Simulation summary

Formula & Space group & System & observed & Functional & Result \\
\hline
tetragonal Nb$_2$V$_5$Cd$_7$ & P4/mmm & - & - & r2SCAN & density 8.13 g/cc; E$_{compound}$ − E$_{competing}$ phases 83 meV atom⁻¹; E$_{coh}$ 3.07 eV atom⁻¹; electronic density of states at the Fermi level N(E$_F$) 0.76 per eV per atom \\
MoON & Pmmn & - & - & r2SCAN & root-mean-square band velocity at E$_F$ 4.84 10⁵ m/s; plasma frequency along the a axis 6.91 eV; ħω_p,b 2.43 eV; ħω_p,c 0.43 eV \\
monoclinic BeGa$_2$GeN$_4$ & Pc & - & - & r2SCAN+rVV10 & magnetic moment per atom 0.00 μB per atom \\
zinc-blende GaN & F-43m & temperature: 300, bands: hse06, carriers: holes, doping: 19 & band gap = 3.27 eV (zincblende, direct) & derived from HSE06 and from r2SCAN's bands fitted to HSE06's (with spin-orbit coupling) & calculated SOC-corrected band gap 3.00 eV \\